[LDA] 2H-WTe2 (P63/mmc) (remark: doubtful): hole effective mass (harmonic mean over directions) = 0.480 m_0
[PBE] FeNi₃ (No. 59), (100) facet, 6.1 Å thick: mean nearest-neighbour distance = 2.463 Å, vertical distance between the film's topmost and bottommost nuclei = 4.065 Å, shortest interatomic distance = 2.457 Å
[PBEsol] ordered Sc₀.₆Ga₀.₄N (No. 12): unit-cell edge length a = 10.29 Å, unit-cell parameter b = 3.109 Å, unit-cell parameter c = 7.540 Å
[PBEsol] LaB₆ (No. 221), (111) facet, 7.2 Å thick: mean nearest-neighbour distance = 1.827 Å, vertical distance between the film's topmost and bottommost nuclei = 5.525 Å, shortest interatomic distance = 1.619 Å
[r²SCAN] ordered Sn₀.₂Si₀.₁Ge₀.₇ (No. 8): alloy formation enthalpy from the C2/m parent compounds SnGe₄ and SnSi₄ = 5.269 meV atom⁻¹
[RPBE] B11 AgTi, (100) facet, 8.6 Å thick: average DOS within approximately ±0.2 eV of the Fermi level = 0.830 states/eV per atom
[PBE] Zr₃CN (No. 161), substitutional sulfur on the carbon site, 25% S doping: average DOS within approximately ±0.4 eV of the Fermi level = 0.547 states/eV per atom
[r²SCAN] B1 ZrN, substitutional carbon on the nitrogen site, 25% C doping: unit-cell edge length a = 4.618 Å, average distance from the dopant site to its 6 nearest neighbors = 2.309 Å, change in average atomic volume = 2.019 %
[rev-vdW-DF2] HfZrSe4 (P2/c) (remark: doubtful: the gap is so narrow that the bands may be inverted): hole effective mass (harmonic mean over directions) = 0.277 m_0
[r²SCAN] MoW₃GeSi₇ (No. 25), neutral germanium on the tungsten site (next to 1 Ge and 9 Si), 24-atom host supercell: average DOS within approximately ±0.4 eV of the Fermi level = 0.267 states/eV per atom
[PBE+D3(BJ)] ordered HfS₀.₅Se₁.₅ (No. 164), substitutional phosphorus on the sulfur site, 1 out of 6: ΔE_sub = 2.4 eV
[PBE+D3(BJ)] SbGaSe₂Te (No. 12), sheet, 1L: mean nearest-neighbour distance = 2.698 Å, geometric thickness (center to center of the outermost atoms) = 6.956 Å, unit-cell edge length a = 3.881 Å, unit-cell parameter b = 6.886 Å